Calculated properties

| Crystal | Space group | Functional | Remark | Result |
|---|---|---|---|---|
| monoclinic Mg1 Te9 | C2, No. 5 | r2SCAN+rVV10 | - | modulus of elasticity in shear 16 GPa; elastic modulus (E) 40 GPa |
| InSe | R3m | r2SCAN with independent particles and HSE06's gap, at long wavelengths | - | Δn(ω→0) in the IPA 0.207; long-wavelength refractive index (IPA) 2.79 |
| rhombohedral Hf2 In1 K2 N3 O2 (10-17) surface | R-3m, No. 166 | r2SCAN | may be polar | surface energy per unit area 1.19 J/m2 |
| rhombohedral C2 N1 O1 Ti4 (01-18) surface | R-3m, No. 166 | r2SCAN | - | WF 3.04 eV |